Simulation summary

IrNi$_5$ in P$\bar{6}$2m, no. 189, (10$\bar{1}$0) face, 7.5 Å thin film; DFT-r2SCAN; density of states within about 0.2 eV of the Fermi level: 0.907 states/eV per atom; spin polarisation near the Fermi level: -68.94 %; largest spin moment on one atom: 0.960 μB
HfPtAl in P$\bar{6}$2m, no. 189; DFT-HSE06; density of states within about 0.2 eV of the Fermi level: 0.295 states/eV per atom
fluorite-type PtSn$_2$, (1 1 0) face, 4.6 Å thin film; DFT-PBEsol; density of states within about 0.2 eV of the Fermi level: 0.673 states/eV per atom
Rb$_3$As$_2$ in C2/c, no. 15, (1 1 0) face, 18.9 Å thin film; HISS; density of states within about 0.2 eV of the Fermi level: 0.677 states/eV per atom
ScVFe$_2$ in P4/mmm, no. 123, (1 1 0) face, 4.1 Å thin film; DFT-r2SCAN (remark: doubtful); density of states within about 0.2 eV of the Fermi level: 0.684 states/eV per atom; spin polarisation near the Fermi level: 9.40 %; largest spin moment on one atom: 2.421 μB
ScFeSi in P4/nmm, no. 129, (1 0 0) face, 7.8 Å thin film; DFT-r2SCAN (remark: doubtful); density of states within about 0.2 eV of the Fermi level: 0.624 states/eV per atom; spin polarisation near the Fermi level: -1.14 %; largest spin moment on one atom: 2.287 μB
MnNi$_2$ in I4$_1$/amd, no. 141, (0 0 1) face, 16.2 Å thin film; HSEsol; density of states within about 0.2 eV of the Fermi level: 0.236 states/eV per atom; spin polarisation near the Fermi level: -9.28 %; largest spin moment on one atom: 4.127 μB
MnAu$_4$Ag in P4/mmm, no. 123, (1 0 1) face, 9.4 Å thin film; LDA (VWN) (remark: not the ground state; doubtful); density of states within about 0.2 eV of the Fermi level: 0.395 states/eV per atom; spin polarisation near the Fermi level: -22.03 %
Ca2CuFeO3S in P4/nmm, (100) surface, 5.6 Å film; DFT-PBEsol; density of states within about 0.2 eV of the Fermi level: 0.333 states/eV per atom; spin polarisation near the Fermi level: -38.62 %; largest spin moment on one atom: 3.276 μB
NbF$_4$ in I4/mmm, no. 139, two-dimensional crystal, layer number N = 1; rVV10 (remark: doubtful: the average over energy may be far from the value at the Fermi level itself, and can even change the other way); density of states within about 0.2 eV of the Fermi level: 0.389 states/eV per atom
SrAuAg$_2$ in R3m, no. 160, (11$\bar{2}$0) face, 4.7 Å thin film; DFT-r2SCAN; density of states within about 0.2 eV of the Fermi level: 0.339 states/eV per atom
Ni$_6$SnSe$_2$ in I4mm, no. 107, (1 0 0) face, 5.5 Å thin film; r2SCAN+rVV10; density of states within about 0.2 eV of the Fermi level: 0.797 states/eV per atom
Ti3WCo2 in P4/mmm, (101) surface, 11.5 Å film; DFT-PBEsol; density of states within about 0.2 eV of the Fermi level: 1.097 states/eV per atom
LaYInGa in P4mm, no. 99, (1 1 0) face, 5.2 Å thin film; DFT-r2SCAN; density of states within about 0.2 eV of the Fermi level: 0.828 states/eV per atom
RhPtGe in F-43m, (110) surface, 4.1 Å film; MS-PBEl; density of states within about 0.2 eV of the Fermi level: 1.037 states/eV per atom
HfTa$_3$Si$_2$ in Fmm2, no. 42, (1 1 0) face, 8.8 Å thin film; DFT-r2SCAN; density of states within about 0.2 eV of the Fermi level: 0.572 states/eV per atom
La$_2$Pd$_6$In in P$\bar{3}$m1, no. 164, (10$\bar{1}$1) face, 7.7 Å thin film; DFT-PBEsol; density of states within about 0.2 eV of the Fermi level: 0.395 states/eV per atom
Mn$_2$Hg$_5$ in P4/mbm, no. 127, (1 0 0) face, 14.6 Å thin film; r2SCAN+rVV10; density of states within about 0.2 eV of the Fermi level: 0.435 states/eV per atom; spin polarisation near the Fermi level: -28.21 %; largest spin moment on one atom: 4.304 μB
Ir$_2$PtNiAl$_4$ in P4mm, no. 99, (1 1 0) face, 4.2 Å thin film; r2SCAN+rVV10; density of states within about 0.2 eV of the Fermi level: 0.528 states/eV per atom
YRu$_2$GeSi in I4mm, no. 107; DFT-PBEsol; density of states within about 0.2 eV of the Fermi level: 0.540 states/eV per atom; shear modulus (Hill average): 72.58 GPa; Young's modulus (Hill average): 188.4 GPa; elastic constant C11: 247.0 GPa; elastic constant C12: 112.3 GPa; elastic constant C13: 113.0 GPa
InAuZrTe3 in Cmcm, (010) surface, 14.9 Å film; SG4; density of states within about 0.2 eV of the Fermi level: 0.154 states/eV per atom
Ti$_5$AlPb$_2$ in I4/mcm, no. 140, (1 0 0) face, 10.6 Å thin film; DFT-HSE06; density of states within about 0.2 eV of the Fermi level: 0.790 states/eV per atom
Ba$_3$Sr$_2$Pd in Immm, no. 71; MS-PBEl; density of states within about 0.2 eV of the Fermi level: 0.973 states/eV per atom
Y$_3$Se$_2$ in R$\bar{3}$c, no. 167; DFT-PBEsol; density of states within about 0.2 eV of the Fermi level: 0.835 states/eV per atom; shear modulus (Hill average): 20.06 GPa; Young's modulus (Hill average): 55.02 GPa; elastic constant C11: 101.6 GPa; elastic constant C12: 52.59 GPa; elastic constant C13: 56.57 GPa
VW5Mo6 in Immm, (001) surface, 13.3 Å film; HISS; density of states within about 0.2 eV of the Fermi level: 0.473 states/eV per atom
MgZr$_3$Co$_2$ in P4/mmm, no. 123; DFT-r2SCAN; density of states within about 0.2 eV of the Fermi level: 0.669 states/eV per atom; spin polarisation near the Fermi level: 19.60 %; largest spin moment on one atom: 1.298 μB
Au$_4$Cu$_5$Zn in C2/m, no. 12, (0 1 0) face, 7.7 Å thin film; HSEsol; density of states within about 0.2 eV of the Fermi level: 0.253 states/eV per atom
Sc$_6$GeS$_5$ in C2/m, no. 12, (0 1 0) face, 16.5 Å thin film; DFT-HSE06; density of states within about 0.2 eV of the Fermi level: 0.396 states/eV per atom
Ti$_2$Pt$_3$ in Cmcm, no. 63, (0 0 1) face, 4.6 Å thin film; vdW-DF-cx; density of states within about 0.2 eV of the Fermi level: 0.741 states/eV per atom
Mn$_2$AlSi in I4/mmm, no. 139, (1 0 0) face, 3.7 Å thin film; HISS (remark: doubtful); density of states within about 0.2 eV of the Fermi level: 0.452 states/eV per atom; spin polarisation near the Fermi level: 2.10 %
YScIr in P-62m, (10-10) surface, 18.3 Å film; vdW-DF-C09; density of states within about 0.2 eV of the Fermi level: 1.094 states/eV per atom
VSn$_2$Se$_6$ in C2/m, no. 12; DFT (LDA); density of states within about 0.2 eV of the Fermi level: 0.591 states/eV per atom; spin polarisation near the Fermi level: 58.68 %; largest spin moment on one atom: 1.037 μB